formula; symmetry; case; method; remark; result
In₄IrSr; Pmma; -; r2SCAN; -; "crystal density 8.44 g/cm3; signed distance to the hull of all other phases (positive above) -23 meV atom⁻¹; crystal binding energy relative to isolated atoms 3.57 eV atom⁻¹; density of states at the Fermi level 0.23 per eV per atom"
NbMgLi₅N₄; Pmmn; C replacing N; the study of a defect (r2SCAN, along one configuration coordinate); -; "room-temperature linewidth of the acceptor emission band 0.52 eV; total Huang-Rhys (HR) factor of the defect centre 8.0"
VSc₂O₅; Cmc2₁; -; r2SCAN+rVV10; -; "crystal density 3.75 g/cm3; signed distance to the hull of all other phases (positive above) 66 meV atom⁻¹; crystal binding energy relative to isolated atoms 6.84 eV atom⁻¹"
PbBaS₂; I4₁/amd; -; r2SCAN+rVV10; -; net magnetic moment μ 0.00 μ_B/atom
spinel Al₂CdS₄(110) surface; -; -; r2SCAN; may be polar; surface energy σ 0.66 J m-2
Al₃O₅H(001) surface; P1; -; r2SCAN; -; surface energy σ 0.23 J m-2
Pt₈Ge; I4/mmm; -; r2SCAN; -; "crystal density 19.82 g/cm3; signed distance to the hull of all other phases (positive above) 52 meV atom⁻¹; crystal binding energy relative to isolated atoms 5.57 eV atom⁻¹; density of states at the Fermi level 1.11 per eV per atom"
Ga₅CoSc(113) surface; P4/mmm; spin polarisation off; r2SCAN; -; vacuum work function 4.33 eV